Simulation summary

compound; symmetry; system; method; calculated VBM–CBM gap [eV]
Fe3CoPt2Ni2; Pmmm; -; DFT-PBEsol; 0.00
Hf₆ZrTiP₂; P4/mmm, no. 123; -; DFT-HSE06; 0.00
Pd₆AuCu; P4/mmm, no. 123; under uniaxial strain of +2.4% in the [001] direction; DFT-HSE06; 0.00
C₅H₇N₁₁O₆; P-1, no. 2; at p = 0.5 GPa; HSE06+D3(BJ); 3.02